Computed values

optB88-vdW run on orthorhombic Ti3VSi4 in Pmmm, Mn incorporated on the Ti sublattice (site 2 of 3), 16.7% Mn (remark: doubtful) finished: cell spin magnetic moment = 1.452 Bohr magnetons
DFT (PBEsol) run on Ge2SSe, Al incorporated on the Ge sublattice (next to 2 S and 1 Se) in a sheet, 12.5% Al (remark: doubtful: the moment doesn't fit the electron count, so bands are partly filled on this k-mesh) finished: cell spin magnetic moment = 0.556 Bohr magnetons, largest atomic spin magnetic moment = 0.036 Bohr magnetons
DFT (PBEsol) run on Ba2SrWO6 in R-3, neutral W-on-Ba antisite, 30-atom cell finished: cell spin magnetic moment = 2 Bohr magnetons, largest atomic spin magnetic moment = 1.097 Bohr magnetons
DFT (PBE) run on rhombohedral MnO in R-3m, neutral Li interstitial, 28-atom cell finished: cell spin magnetic moment = 0.969 Bohr magnetons, largest atomic spin magnetic moment = 4.604 Bohr magnetons